With DFT (PBEsol), we obtain for Ag5Al6 [C2/m, No. 12] a frequency of the lowest Γ-point optical mode (negative values denote imaginary frequencies) of 51.91 1/cm.
Calculations on CsTlTeSe2 [C2/m, No. 12] with MACE-MPA-0+D3(BJ) (machine-learned potential) yield a frequency of the lowest Γ-point optical mode (negative values denote imaginary frequencies) of 18.84 1/cm.
Calculations on SrScPd2Al [I-4m2, No. 119] with MACE-MPA-0 (machine-learned potential) yield a frequency of the lowest Γ-point optical mode (negative values denote imaginary frequencies) of 85.68 1/cm.
Calculations on Mg2SeTe [R-3m, No. 166] with MACE-MPA-0 (machine-learned potential) yield a frequency of the lowest Γ-point optical mode (negative values denote imaginary frequencies) of 65.17 1/cm.
With DFT (PBEsol), we obtain for ScCo4Sb2 [P4_2/mnm, No. 136] a frequency of the lowest Γ-point optical mode (negative values denote imaginary frequencies) of 57.68 1/cm.
With SevenNet-l3i5 (machine-learned potential), we obtain for Sn2Te5 [C2/m, No. 12] a frequency of the lowest Γ-point optical mode (negative values denote imaginary frequencies) of 11.94 1/cm.
Calculations on Cs2RbNbOF5 [I4mm] with SevenNet-0 (machine-learned potential) yield a frequency of the lowest Γ-point optical mode (negative values denote imaginary frequencies) of 13.02 1/cm.
Calculations on VPd5 [Cmmm] with PET-OMat-S (machine-learned potential) yield a frequency of the lowest Γ-point optical mode (negative values denote imaginary frequencies) of 113.4 1/cm.
With SevenNet-0 (machine-learned potential), we obtain for ZrGe2O6 [P-31m, No. 162] a frequency of the lowest Γ-point optical mode (negative values denote imaginary frequencies) of 165.2 1/cm.
Calculations on Sc2Cu2Sn [P4/mbm, No. 127] with PET-MAD-S 1.6 (machine-learned potential) yield a frequency of the lowest Γ-point optical mode (negative values denote imaginary frequencies) of 86.97 1/cm.
With PET-OMAD-S (machine-learned potential), we obtain for SrMg2Ag4 [I4/mmm, No. 139] a frequency of the lowest Γ-point optical mode (negative values denote imaginary frequencies) of 69.85 1/cm.
With r2SCAN meta-GGA, we obtain for CaAlSi [I4_1md, No. 109] a frequency of the lowest Γ-point optical mode (negative values denote imaginary frequencies) of 134.7 1/cm.
Calculations on Mg2CdZn2S5 [I-4m2, No. 119] with MACE-MPA-0 (machine-learned potential) yield a frequency of the lowest Γ-point optical mode (negative values denote imaginary frequencies) of 44.47 1/cm.
With DFT (PBEsol), we obtain for CdZn3Se2Te2 [Cm, No. 8] a frequency of the lowest Γ-point optical mode (negative values denote imaginary frequencies) of 36.68 1/cm.
Calculations on Co3Ni3Cu [P6_3/m, No. 176] with MACE-MPA-0 (machine-learned potential) yield a frequency of the lowest Γ-point optical mode (negative values denote imaginary frequencies) of 133.0 1/cm.
Calculations on VPd2Zn [P4/mmm] with DFT (PBEsol) yield a frequency of the lowest Γ-point optical mode (negative values denote imaginary frequencies) of 109.9 1/cm.
With DFT (PBEsol), we obtain for AuAg4Al [Cmmm, No. 65] a frequency of the lowest Γ-point optical mode (negative values denote imaginary frequencies) of 73.43 1/cm.
Calculations on Pt2CuIn [I4/mmm, No. 139] with PET-OMat-S (machine-learned potential) yield a frequency of the lowest Γ-point optical mode (negative values denote imaginary frequencies) of 88.72 1/cm.
With rVV10, we obtain for Hf5S8Se2 [C2/m, No. 12] a frequency of the lowest Γ-point optical mode (negative values denote imaginary frequencies) of 41.13 1/cm.
Calculations on Nb2Rh [I4/mcm, No. 140] with PET-MAD-S 1.6 (machine-learned potential) yield a frequency of the lowest Γ-point optical mode (negative values denote imaginary frequencies) of 100.5 1/cm.
Calculations on Mo2SSeTe2 [Cm, No. 8] with PET-MAD-S 1.6+D3(BJ) (machine-learned potential) yield a frequency of the lowest Γ-point optical mode (negative values denote imaginary frequencies) of 89.80 1/cm.
Calculations on Cu3In2 [P-3m1, No. 164] with SevenNet-0 (machine-learned potential) yield a frequency of the lowest Γ-point optical mode (negative values denote imaginary frequencies) of 74.24 1/cm.
With SevenNet-0 (machine-learned potential), we obtain for Cs2LiCrBr6 [P-3m1, No. 164] a frequency of the lowest Γ-point optical mode (negative values denote imaginary frequencies) of 28.16 1/cm.
Calculations on WMo2Si6 [Fmmm] with DFT (PBEsol) yield a frequency of the lowest Γ-point optical mode (negative values denote imaginary frequencies) of 153.6 1/cm.